With MACE-MPA-0 (machine-learned potential), we obtain for orthorhombic GeSe (remark: doubtful: it includes the strain energy of another functional's geometry) a formation energy of -0.23 eV per atom. Experimentally, GeSe (Pnma) has a formation enthalpy of -50.3 kJ/mol (298.15 K, fluorine combustion calorimetry).